DFT results

Crystal  Space group  Case  Method  Remark  Result
Ti-Ta-W-Al compound TiTaWAl  No. 99  (110)-oriented surface, thickness t = 9.2 Å  PBEsol  -  density of states within about 0.2 eV of the Fermi energy 0.794 states/eV per atom
Nb-Co compound NbCo5  No. 65  -  HSE06  -  density of states within about 0.2 eV of the Fermi energy 0.329 states/eV per atom; spin polarization near EF 24.01 %; largest on-site spin moment 1.796 μ_B
Pt8PdAl2  C2/m  (001) surface, 11.9 Å film  PBEsol  -  density of states within about 0.2 eV of the Fermi energy 0.866 states/eV per atom
Hf-Au compound HfAu5  No. 12  -  r²SCAN+SOC  -  density of states within about 0.2 eV of the Fermi energy 0.420 states/eV per atom
calcium iridium indium germanide (Ca3IrIn3Ge2)  No. 189  (10-10)-oriented surface, thickness t = 6.3 Å  r²SCAN+SOC  -  density of states within about 0.2 eV of the Fermi energy 0.754 states/eV per atom
La-Ir compound LaIr  No. 194  -  TM  -  density of states within about 0.2 eV of the Fermi energy 0.383 states/eV per atom; ⟨vF⟩ 4.602 10⁵ m/s
Sc4Ir2Rh  R-3m  (0001) surface, 14.6 Å film  HSE12s  -  density of states within about 0.2 eV of the Fermi energy 0.562 states/eV per atom
Mn-Fe compound MnFe7  No. 65  (100)-oriented surface, thickness t = 4.2 Å  HSE12s  -  density of states within about 0.2 eV of the Fermi energy 0.180 states/eV per atom; spin polarization near EF 36.01 %; largest on-site spin moment 4.230 μ_B
Mg3Sc3Pd2Au  P-62m  (10-10) surface, 12.4 Å film  HSE12  -  density of states within about 0.2 eV of the Fermi energy 0.598 states/eV per atom
LaYGe3  Cmcm  (001) surface, 8.0 Å film  r²SCAN  doubtful  density of states within about 0.2 eV of the Fermi energy 0.450 states/eV per atom
Au-Ag compound Au8Ag  No. 139  (110)-oriented surface, thickness t = 18.3 Å  LDA  doubtful  density of states within about 0.2 eV of the Fermi energy 0.250 states/eV per atom
Pd-Au-In compound PdAuIn2  -  (110) thin film, t ≈ 12 Å, outermost In atoms replaced with Cu  HISS  doubtful  density of states within about 0.2 eV of the Fermi energy 0.240 states/eV per atom
Ir-Ni compound IrNi  No. 166  (10-10)-oriented surface, thickness t = 5.3 Å  r²SCAN+rVV10  -  density of states within about 0.2 eV of the Fermi energy 1.228 states/eV per atom; spin polarization near EF -27.67 %; largest on-site spin moment 0.977 μ_B
Mo-Pt compound MoPt5  -  (010) thin film, t ≈ 12 Å, outermost Pt atoms replaced with Ir  HSE06  -  density of states within about 0.2 eV of the Fermi energy 0.625 states/eV per atom
YScSe2  P-3m1  -  PBEsol  -  density of states within about 0.2 eV of the Fermi energy 0.680 states/eV per atom; ⟨vF⟩ 3.687 10⁵ m/s; polycrystalline shear modulus in the Voigt-Reuss-Hill approximation 49.16 GPa; E_Hill 124.1 GPa; stiffness matrix element C11 129.0 GPa; stiffness matrix element C12 48.26 GPa
Zn-Al compound Zn2Al7  No. 162  (10-10)-oriented surface, thickness t = 12.7 Å  r²SCAN  -  density of states within about 0.2 eV of the Fermi energy 0.404 states/eV per atom
CeAgSi2  Cmcm  -  r²SCAN  -  density of states within about 0.2 eV of the Fermi energy 1.262 states/eV per atom; spin polarization near EF 57.83 %; largest on-site spin moment 0.494 μ_B
Fe-Ir-Co compound FeIrCo4  No. 47  (110)-oriented surface, thickness t = 6.2 Å  HSEsol  not the ground state  density of states within about 0.2 eV of the Fermi energy 0.281 states/eV per atom; spin polarization near EF -23.61 %; largest on-site spin moment 3.198 μ_B
GaGeSb  R-3m  (10-11) surface, 14.5 Å film  HSE12  -  density of states within about 0.2 eV of the Fermi energy 0.196 states/eV per atom
Ba-Mg-Ag compound BaMgAg  No. 139  (100)-oriented surface, thickness t = 4.7 Å  PBEsol+D3(BJ)  -  density of states within about 0.2 eV of the Fermi energy 0.702 states/eV per atom
Pr-Cu-Sn compound PrCu2Sn2  No. 129  (100)-oriented surface, thickness t = 6.6 Å  PBEsol+SOC  -  density of states within about 0.2 eV of the Fermi energy 1.790 states/eV per atom; largest on-site spin moment 2.100 μ_B; largest orbital moment magnitude on any atom 1.592 μ_B
titanium iridium cobalt silicide (TiIrCoSi)  No. 216  -  LDA  not the ground state  density of states within about 0.2 eV of the Fermi energy 0.648 states/eV per atom; ⟨vF⟩ 1.559 10⁵ m/s; spin polarization near EF -24.95 %; largest on-site spin moment 1.325 μ_B
MgLaPd4In2  R-3m  (11-20) surface, 9.1 Å film  HSE06  -  density of states within about 0.2 eV of the Fermi energy 0.417 states/eV per atom
Fe-Co-Pt compound FeCo4Pt  -  (10-10) thin film, t ≈ 10 Å, outermost Co atoms replaced with Ni  PBEsol  -  density of states within about 0.2 eV of the Fermi energy 0.993 states/eV per atom; spin polarization near EF -65.70 %; largest on-site spin moment 2.840 μ_B